{"compound": "AlSb", "space_group": "F-43m", "system": "Al primary knock-on atom (PKA), primary knock-on atom with 4 bonds to Sb, initial kinetic energy 9.95 eV, directed along [-1 1 0.2], 43° from head-on with a bonded neighbor, aimed 0.6 Å wide of the Al atom 4.3 Å ahead, one 144-atom simulation at 0 K", "method": "r2SCAN", "remark": "not checked against measurements", "stored energy of the relaxed damage [eV]": 4.64}
{"compound": "GaInO4Zn", "system": "O primary knock-on atom (PKA), Ga/Zn-ordered layered cell with b shortest and c longest, coordinated by 2 Ga and 2 Zn, 182-atom cell, 0 K, kick direction [1 -0.3 -0.75], 42° off the closest bond direction, missing the O atom 2.6 Å downrange by 0.3 Å, one MD trajectory at 24.8 eV recoil energy", "method": "r2SCAN", "remark": "not checked against measurements", "stored energy of the relaxed damage [eV]": 5.97}
{"compound": "BN", "space_group": "F-43m", "system": "N primary knock-on atom (PKA), PKA coordinated by 4 B, 184-atom supercell, 0 K, recoil about 3° off [110] and 33° from the direction to a bonded neighbor, impact parameter 0.1 Å with the N atom 2.5 Å ahead, single trajectory, PKA energy 29.7 eV", "method": "PBEsol on r²SCAN geometries", "remark": "not checked against measurements", "stored energy of the relaxed damage [eV]": 13.91}
{"compound": "WSe2", "system": "recoiling Se atom, 2H polytype, bonded to 3 W, 168-atom cell at 0 K, at r2SCAN+rVV10's lattice, kicked about 3° off [11-20], 47° from pointing at a bonded neighbour, on a line that passes 0.2 Å from the Se atom 3.3 Å ahead", "method": "r²SCAN molecular dynamics", "remark": "not checked against measurements", "stored energy of the relaxed damage for a recoil energy of 29.7 eV [eV]": 6.82}
{"compound": "N2OSi2", "system": "Si primary knock-on atom (PKA), sinoite, axes c < b < a, struck atom with 3 N and 1 O bonds, 200-atom supercell at 0 K, kick tilted about 3° from [-100], 15° from aiming at a bonded neighbour, straight-line impact parameter 0.2 Å relative to the Si atom 3.1 Å ahead, single MD run after a 27.1 eV kick", "method": "PBEsol on r²SCAN geometries", "remark": "not checked against measurements", "stored energy of the relaxed damage [eV]": 8.06}
{"compound": "N4Si3", "system": "N primary knock-on atom (PKA), β-Si3N4, PKA on a threefold axis and bonded to 3 Si, 182-atom supercell, 0 K, recoil direction ~3° from [10-10], 6° from the direction to a bonded neighbor, impact parameter 0.2 Å with the Si atom 1.7 Å ahead, single trajectory, recoil energy 46.9 eV", "method": "r2SCAN", "remark": "not checked against measurements", "stored energy of the relaxed damage [eV]": 8.60}
{"compound": "HfO2", "system": "Hf primary knock-on atom (PKA), monoclinic (baddeleyite), β = 99° with a < b < c, 7-coordinated by O, N = 192, T = 0 K, recoil direction d = [0.39 -0.19 -1], 57° from the direction to a bonded neighbour, 1.2 Å miss distance from the O atom 3.5 Å ahead", "method": "r²SCAN molecular dynamics", "remark": "not checked against measurements", "stored energy of the relaxed damage for a recoil energy of 42.8 eV [eV]": 2.84, "stored energy of the relaxed damage for a recoil energy of 46.9 eV [eV]": 13.89, "stored energy of the relaxed damage for a recoil energy of 51.4 eV [eV]": 10.61}
{"compound": "MoS2", "system": "S primary knock-on atom (PKA), 2H stacking, PKA with 3 bonded Mo, 150-atom cell, 0 K, lattice from r2SCAN+rVV10, launched along [0.8 -1 0.2 -0.14] (60° from a bonded neighbour), path 1.4 Å from the S atom 2.8 Å in front, one trajectory with 13.1 eV recoil energy", "method": "r2SCAN", "remark": "not checked against measurements", "stored energy of the relaxed damage [eV]": 6.00}